Simulation summary

compound & symmetry & system & functional & remark & result & measured \\
\hline
La2 O6 Pb1 Ti1 & R-3, rhombohedral & antimony incorporated on the titanium sublattice, 1 of 4 replaced & DFT-PBE & - & net spin moment of the cell 1 μB; largest spin moment on one atom 0.063 μB & - \\
Cl6 Ga1 Ti1 & R3, rhombohedral & - & hybrid DFT (HSE06) & - & magnetic moment 0.1 μB per atom & - \\
As2 Co1 Ni1 & P-3m1, trigonal & (11-20) surface, 7.2 Å thick film & optB86b-vdW & - & work function 5.1 eV & - \\
Ni2SeS & P-6m2 & (11-20) surface, 5.4 Å film & DFT-PBE & - & work function 5.0 eV & - \\
chalcopyrite MgSiN2 & - & neutral silicon-site vacancy, 32-atom cell, chemical potentials of the pure elements & PBE+D3(BJ) & doubtful: it includes the strain energy of another functional's geometry & formation energy 11.6 eV & - \\
InBP2 & R3m & (11-20) surface, 5.4 Å film & PBE+D3(BJ) & - & electron affinity 4.0 eV & - \\
SnGeO4 & Cmmm & neutral Ge vacancy, 24-atom cell, from the pure elements & AM05 & doubtful: it includes the strain energy of another functional's geometry & formation energy 10.9 eV & - \\
C15 CaAl2 & - & neutral aluminum-site vacancy, supercell of 24 atoms & DFT (r2SCAN) & - & mean outward shift of the defect site's first shell of neighbours 0.042 Å; largest shift of a host atom 0.068 Å & - \\
alpha-berlinite (AlPO4) & - & - & HSE06@PBE & - & theoretical band gap 7.5 eV & AlPO4 (phase not stated): optical gap = 8.1 eV \\
Pt1 Si2 Ti1 & Pmn21, orthorhombic & (100) surface, 6.0 Å thick film & DFT (LDA) & doubtful: it includes the strain energy of another functional's geometry & surface energy 1.5 J/m² & - \\
C1 In2 O1 & R3m, rhombohedral & (11-20) surface, 5.5 Å thick film & DFT-PBE & - & surface energy 0.9 J/m² & - \\
TiSiC2 & P3m1 & N substituting for C (site 2 of 6), 1 in 24 & r2SCAN+D3(BJ)-ATM & doubtful: it includes the strain energy of another functional's geometry & substitution energy -2.6 eV & - \\